[r²SCAN] In₃Te₂S₂ (space group P1̄, no. 2): lattice constant a = 4.023 Å, lattice constant b = 6.921 Å, lattice constant c = 7.101 Å, density = 5.872 g/cm³, mean distance to the nearest neighbour = 2.743 Å, mean distance from S to its 5 nearest neighbours = 2.787 Å
[WC] intermetallic CeAu₄Zn₂ (space group I4/mmm, no. 139): density of states within about 0.4 eV of the Fermi level = 1.642 states/eV per atom, largest spin moment on one atom = 0.000 μB